Simulation summary

One impact of a neutral 50 eV Ar atom on bare Mo(110) (incident at 75° from the normal, on a line that passes 1.79 Å from Mo at the top and 1.24 Å from Mo at the top, slab at 0 K, depths below the host's highest atom, negative above it) was studied in r2SCAN molecular dynamics (remark: one trajectory, not a mean), where its slab kinetic energy at 0.8 fs equals 0.00 eV, its slab kinetic energy at 5 fs equals 0.00 eV, its slab kinetic energy at 9.2 fs equals 0.00 eV, its slab kinetic energy at 13.4 fs equals 0.00 eV, its slab kinetic energy at 17.6 fs equals 0.00 eV and its slab kinetic energy at 21.7 fs equals 0.00 eV.
The Be_Ga-Ca_Ga complex in beta-gallia (ground-state configuration in each charge state) was studied in DFT (r2SCAN) (remark: not checked against measurements), where its minimum principal component of the elastic dipole tensor for q = 0 (positive = expansive) equals 0.7 eV, its middle principal value of the elastic dipole tensor Pij at q = 0 (positive = expands the crystal) equals 10.4 eV and its highest principal component of the elastic dipole tensor, P_max (charge state 0, positive for expansion of the host) equals 10.8 eV.
Within one-shot HSE06 on r2SCAN+rVV10 orbitals and geometries, a free-standing (101) film of 8 cation layers cut from polar orthorhombic (Pca21) ZrO2 (polar axis c, with 2 × (O replaced by 2 F) on each face per 37 Å² cell) (remark: not checked against measurements; includes the effect of the field from its faces' net charge; the bare film is only metastable; it may have no barrier to the lower form; only metastable) is found to have a formation energy of the F-substituted slab from the clean slab and HF with loss of H2O, per O replaced by 2 F (negative if favourable) of -2.383 eV.
The band of the bend of CH bonded to two C and Ru (mixed with the bend of CH bonded to two C; the 2nd highest in wavenumber of 6 such; one mode per cell) at the reacting site before the step C5H5* + H* → CpH (earlier: CpH dissociates at a bond to H) on clean (0001) surface of ruthenium (1.0 nm² supercell) was studied in r2SCAN+rVV10, where its proportion of the band due to the named motion equals 70 %.
The etch step *YF3 + *O + HF(g) + HF(g) → *YF3-F + *O-H + HF(g) (HF splitting its H-F bond over YF3 and O, with a second HF as the proton's relay) on fluorinated bixbyite Y2O3(111), with 9.3 F per nm² (1.94 nm² cell) was studied in rev-vdW-DF2//r2SCAN+rVV10 (remark: not checked against measurements; a better way to the gas may need less; the surface has many forms, and lower ones may exist), where its energy required to desorb the volatile reaction product equals 1.04 eV.
Within harmonic transition-state theory on RPBE//rev-vdW-DF2, HCOOH(ads) → COOH(ads) + H(ads) on Rh(111) at a F precoverage of 9.9 nm⁻² (1.01 nm² surface supercell) (remark: the barrier may be too high, as the path starts above the reactants' lowest state) is found to have a log10 of the forward rate coefficient in s⁻¹ at 200 °C of -0.3, a log10 of the forward rate coefficient in s⁻¹ at 300 °C of 1.9, a log10 of the forward rate coefficient in s⁻¹ at 400 °C of 3.4 and a common logarithm of the rate constant of the back reaction in s⁻¹ per site, at 300 °C and unit coverages of 5.6.
Within HSE06 on r2SCAN geometries, an O atom (bonded to 1 In, 1 Ga and 1 Zn at 1.84 to 2.13 Å) in amorphous In-Ga-Zn oxide (In:Ga:Zn = 3:2:1) (defect-free, quenched sample 4) (remark: such values missed their lab check; a learned potential made the glass) is found to have a ¹⁷O quadrupolar coupling constant C_Q of 4.54 MHz.
Si2H6* ⟶ SiH3SiH2* + H* on a 6.3 nm⁻² Cl-precovered, Si-terminated PtSi(011) surface (b < a < c) (1.58 nm² surface supercell) was studied in optB88-vdW//rev-vdW-DF2 (remark: the same calculation in rev-vdW-DF2 missed its lab check on clean surfaces' barriers; the surface itself rearranges), where its activation energy of the reverse reaction from the separately adsorbed products equals 0.19 eV.
A Ru atom (in HORu; bonded to O, and to 2 O of the surface) of the adsorbed product of the step O-Ru(EtCp)* + H2O + H2O → O-Ru(OH)* + EtCpH + H2O (earlier: Ru(EtCp)(dmpd) binds at O-H and loses dmpd as Hdmpd; dmpd = 2,4-dimethylpentadienyl) on α-cristobalite SiO2(101) surface with 4.9 single silanol groups per nm² (areal coverage of 0.61 per square nanometer) was studied in r2SCAN+rVV10 (remark: the product may have lower forms), where its internuclear distance of the ruthenium-oxygen bond equals 1.95 Å, its shortest adsorbate–surface Ru–O distance equals 1.96 Å, its d_max(Ru–O_surf) equals 2.47 Å and its height above the topmost non-hydrogen atom of the adsorbate-free surface equals 0.7 Å.
A Si atom (bonded to 3 H and N, and to O of the surface) of intact adsorbed SiH3(NiPr2) on clean m-HfO2(-111) (areal coverage of 0.76 per square nanometer) was studied in r2SCAN+rVV10 (remark: at best metastable, as a reacted form is lower), where its smallest bond length d(Si–H) equals 1.49 Å, its maximum Si–H bond length equals 1.59 Å, its internuclear distance of the silicon-nitrogen bond equals 1.86 Å, its Si–O bond length to the surface equals 1.78 Å and its height above the topmost non-hydrogen atom of the adsorbate-free surface equals 1.5 Å.
the L10 TiAl(101) / 7 atomic planes of N-terminated rock-salt TiN(111) / L10 TiAl(101) junction (listed from the bottom up, matched at 2:4:2 surface cells, strained by up to 4%, close-packed rows parallel, the two leads aligned) was studied in RPBE (remark: the same calculation in r2SCAN missed its lab check; an idealized interface), where its Wad between TiN and the overlying TiAl equals 4.88 J/m^2.
Within HSE06 on r2SCAN+rVV10 geometries, substitutional Sr on the Pb site at the 180° domain wall lying in the (110) plane of tetragonal PbTiO3 (coherently strained on SrTiO3, defect in the 0 charge state at (0, 0, 0) of the non-polar reference cell, areal defect density on the wall 1/91 Å⁻²) (remark: not checked against measurements; may not be converged with the cell's length) is found to have an activation energy of the single wall step that crosses the defect, taken in the easier direction of 0.373 eV, a migration barrier for the domain-wall step through the defect, harder direction of 0.374 eV, an overall barrier to wall passage through the defect, lower-barrier direction of 0.534 eV, a largest overall uphill energy for the domain wall to get past the defect, harder of the two directions of 0.534 eV and a barrier to domain-wall motion in the defect-free reference, same wall area of 0.432 eV.